gas-phase dissociative ionization e⁻ + TaCl4(OEt) → TaCl3(OEt)⁺ + Cl + 2 e⁻ by ωB97M-V//ωB97X-D3(BJ) (remark: not checked against measurements) -> thermodynamic threshold (T = 0 K) 10.25 eV
a-SiO2 (4.1 OH/nm²), Si atom (bonded to 2 H, and to O of the surface) of intact adsorbed SiH2, adsorbed at a surface density of 0.69 × 10¹⁴ per cm² by HSE06 ΔSCF on r2SCAN+rVV10 geometries (remark: not checked against measurements; one small patch, and a learned potential made the glass; the surface is metastable, as it has a lower form; at best metastable, as a reacted form is lower) -> XPS chemical shift of Si 2p3/2 vs. Si bonded to 2 H in SiH2(g) -2.10 eV
InGaZnO4 in the amorphous phase, In atom (bonded to 6 O at 2.11 to 2.41 Å), quenched structure 3, no defects by DFT-r2SCAN (remark: such values missed their lab check, which had only other elements; a learned potential made the glass; the sign means little, as η is near 1) -> ¹¹⁵In NMR quadrupolar coupling parameter C_Q -223 MHz, electric field gradient asymmetry parameter 0.93
Si0.5Ge0.5(100)-(2×1), with one H on each dimer atom, after replacing 1.6 H per nm² by Br, 1.23 nm² cell by HSE06//r2SCAN+rVV10 (remark: one random arrangement of the alloy; r2SCAN+rVV10 missed its lab check on level shifts) -> VBM position of the slab on the absolute vacuum scale -5.63 eV, E_CBM − E_vac of the slab -3.82 eV